Calculated properties

We ran rev-vdW-DF2 on Mo(cyclo[CCHCHCHCH]) adsorbed on Mo/Si-terminated tetragonal MoSi2(110) (remark: this method missed its lab check) and found that its formation energy referenced to solid Mo and gas-phase CH$_4$ and H$_2$ is 5.56 eV.